DFT results

With hybrid DFT (HSE06), we obtain for monoclinic LuY15O24 in C2, No. 5 a calculated E_gap of 5.6 eV. Calculations on In3Sn in Fm-3m with DFT (r2SCAN) yield a calculated E_gap of 0.0 eV. In the lab, In3Sn (I4/mmm) shows a band gap of 0 eV (a metal, no gap). Calculations on RbKMg2As2 in P4mm with hybrid DFT (HSE06) yield a calculated E_gap of 1.9 eV. With DFT (r2SCAN), we obtain for tetragonal Eu3BN3 in P4/mmm, No. 123 a calculated E_gap of 0.0 eV. With hybrid DFT (HSE06), we obtain for tetragonal ScSnMoO6 in P42nm, No. 102 a calculated E_gap of 2.3 eV. With GW (G0W0 from r2SCAN), we obtain for monoclinic ScAs3S6 in P21/m, No. 11 a calculated E_gap of 1.4 eV. Calculations on monoclinic Ca2Pt2Bi in C2/c, No. 15 with DFT (r2SCAN) yield a calculated E_gap of 0.0 eV. With hybrid DFT (HSE06), we obtain for orthorhombic CaO3 in Aea2, No. 41 a calculated E_gap of 4.7 eV. Calculations on orthorhombic Ba2LaCu2CoO7 in Pmmm, No. 47 with r2SCAN+U yield a calculated E_gap of 0.2 eV. With hybrid DFT (HSE06), we obtain for tetragonal K2PtH4 in P42/mnm, No. 136 a calculated E_gap of 4.4 eV. With hybrid DFT (HSE06), we obtain for orthorhombic PuRhBi in Pnma, No. 62 a calculated E_gap of 0.0 eV. With hybrid DFT (HSE06), we obtain for rhombohedral Ca4IrO6 in R-3c, No. 167 a calculated E_gap of 1.3 eV. Calculations on orthorhombic MnAl2 in Cmmm, No. 65 with DFT (r2SCAN) yield a calculated E_gap of 0.0 eV. Calculations on monoclinic Sr2Rh2Sn3 in C2/m, No. 12 with DFT (r2SCAN) yield a calculated E_gap of 0.0 eV. Calculations on tetragonal Cs2KHfOF5 in I4mm, No. 107 with hybrid DFT (HSE06) yield a calculated E_gap of 6.4 eV. Calculations on tetragonal LiPuOTe in P4/nmm, No. 129 with hybrid DFT (HSE06) yield a calculated E_gap of 2.3 eV. Calculations on monoclinic C2H8N2O7V2Zn2 in P21, No. 4 with hybrid DFT (HSE06) yield a calculated E_gap of 4.7 eV. Calculations on cubic Fr2NaInCl6 in Fm-3m, No. 225 with hybrid DFT (HSE06) yield a calculated E_gap of 4.5 eV. Calculations on tetragonal Nb4Pt5Sn5 in I-4, No. 82 with hybrid DFT (HSE06) yield a calculated E_gap of 1.3 eV. With hybrid DFT (HSE06), we obtain for orthorhombic CuScSnS4 in Imma, No. 74 a calculated E_gap of 0.8 eV. Calculations on monoclinic Cs2LaNdSe4 in P2/m, No. 10 with hybrid DFT (HSE06) (remark: 4f levels left out) yield a calculated E_gap of 2.7 eV. Calculations on cubic BaBe13 in Fm-3c, No. 226 with DFT (r2SCAN) yield a calculated E_gap of 0.0 eV. Calculations on tetragonal Eu4CmS5 in I4/mmm, No. 139 with hybrid DFT (HSE06) yield a calculated E_gap of 0.0 eV. Calculations on monoclinic RbCaZnCl5 in C2/c, No. 15 with r2SCAN+rVV10 yield a calculated E_gap of 5.3 eV.